Computed values

- amorphous form of In₂O₃, O atom (bonded to 4 In at 2.01 to 2.42 Å), defect-free, melt-quenched sample 4: r2SCAN (remark: such values missed their lab check; a learned potential made the glass) electric quadrupole coupling constant C_Q of the O-17 nucleus 2.33 MHz, quadrupolar asymmetry parameter η_Q 0.79